First-principles data

r²SCAN predicts that rhombohedral LaRhIr₂ [R3̄m, no. 166] has a reflectance at a wavelength of 450 nm of 60 %, a reflectance at a wavelength of 550 nm of 65 %, a reflectance at a wavelength of 633 nm of 66 % and a reflectance at a wavelength of 650 nm of 65 %.
r²SCAN gives tetragonal Sr₂Pd₃Zn₄Ga [P4̄m2, no. 115] a reflectance at a wavelength of 450 nm of 60 %, a reflectance at a wavelength of 550 nm of 71 %, a reflectance at a wavelength of 633 nm of 74 % and a reflectance at a wavelength of 650 nm of 73 %.
r²SCAN gives La3Ag6In5 [Immm] a reflectance at a wavelength of 450 nm of 52 %, a reflectance at a wavelength of 550 nm of 57 %, a reflectance at a wavelength of 633 nm of 55 % and a reflectance at a wavelength of 650 nm of 55 %.
r²SCAN predicts that hexagonal HfBeB [P6̄m2, no. 187] has a reflectance at a wavelength of 450 nm of 24 %, a reflectance at a wavelength of 550 nm of 61 %, a reflectance at a wavelength of 633 nm of 62 % and a reflectance at a wavelength of 650 nm of 62 %.